At the SOGGA11 level, SrCrF6 (space group R-3m) shows a density of states N(E) averaged over approximately EF ± 0.2 eV of 0.987 states/eV per atom, a spin polarisation in the vicinity of the Fermi level of 100 % and a maximum local spin moment of 1.937 μ_B.

According to MS-B86bl, InTa₄GeN₂ (space group P6̄m2, no. 187) has a density of states N(E) averaged over approximately EF ± 0.2 eV of 0.411 states/eV per atom.

According to WC, Al₄Pt (space group R3̄m, no. 166) (lattice parameters set to NiAl₄ values) has a density of states N(E) averaged over approximately EF ± 0.2 eV of 0.353 states/eV per atom.

At the PBEsol+U level, MnZr₃O (space group Pm3̄m, no. 221) (uniaxial [110] strain of -3%) shows a density of states N(E) averaged over approximately EF ± 0.2 eV of 0.946 states/eV per atom, a spin polarisation in the vicinity of the Fermi level of -30.63 % and a maximum local spin moment of 4.277 μ_B.

According to rSCAN, AuCaSb (space group P6₃mc, no. 186) has a density of states N(E) averaged over approximately EF ± 0.2 eV of 0.047 states/eV per atom.

According to MS-B86bl, Y2CrN (space group R-3m) (-1.5% biaxial strain in the (0001) plane) has a density of states N(E) averaged over approximately EF ± 0.2 eV of 0.619 states/eV per atom, a mean magnitude of the group velocity on the Fermi surface of 2.783 10⁵ m/s, a spin polarisation in the vicinity of the Fermi level of 7.53 %, a maximum local spin moment of 3.889 μ_B, a total energy per atom referenced to zero strain of 5.180 meV/atom and a ⟨σ∥⟩ (tension positive) of -2.721 GPa.

At the r2SCAN meta-GGA level, In5N3P2 (space group R3m) shows a density of states N(E) averaged over approximately EF ± 0.2 eV of 0.065 states/eV per atom.

According to BLYP, Pb₅SiC₂ (space group R3m, no. 160) has a density of states N(E) averaged over approximately EF ± 0.2 eV of 0.308 states/eV per atom.

According to TM, famatinite (Cu₃SbS₄) (+2.4% equibiaxial strain in (100), other strain components zero) has a density of states N(E) averaged over approximately EF ± 0.2 eV of 0.219 states/eV per atom.

At the DFT (PBEsol) level, AuPdBa₂P₂ (space group P6̄m2, no. 187) (remark: doubtful: the average over energy may be far from the value at the Fermi level itself, and can even change the other way) shows a density of states N(E) averaged over approximately EF ± 0.2 eV of 0.216 states/eV per atom.

At the DFT-LDA level, AgSr₂O₄ (space group I4/mmm, no. 139) shows a density of states N(E) averaged over approximately EF ± 0.2 eV of 0.143 states/eV per atom, a Hill-averaged shear modulus GH of 64.65 GPa, an E_VRH of 165.6 GPa, an elastic modulus C11 of 250.1 GPa, an elastic modulus C12 of 45.74 GPa and an elastic modulus C13 of 67.59 GPa.

At the LDA (VWN) level, Ag₃CuTi₂ (space group P6̄m2, no. 187) (-0.75% isotropic strain within the (112̄0) plane) shows a density of states N(E) averaged over approximately EF ± 0.2 eV of 0.766 states/eV per atom.

According to TPSS, Hf2NbN2 (space group R3m) has a density of states N(E) averaged over approximately EF ± 0.2 eV of 0.424 states/eV per atom.

At the AM05 level, Ru₅Ag₂ (space group I4/mmm, no. 139) shows a density of states N(E) averaged over approximately EF ± 0.2 eV of 1.034 states/eV per atom.

According to DFT (PBEsol), Pt₃Ir₅ (space group P4/mmm, no. 123) has a density of states N(E) averaged over approximately EF ± 0.2 eV of 1.253 states/eV per atom, a Hill-averaged shear modulus GH of 159.5 GPa, an E_VRH of 414.3 GPa, an elastic modulus C11 of 564.6 GPa, an elastic modulus C12 of 210.2 GPa and an elastic modulus C13 of 261.9 GPa.

According to rVV10, OsOI₂ (space group Immm, no. 71) has a density of states N(E) averaged over approximately EF ± 0.2 eV of 0.389 states/eV per atom and a mean magnitude of the group velocity on the Fermi surface of 5.624 10⁵ m/s.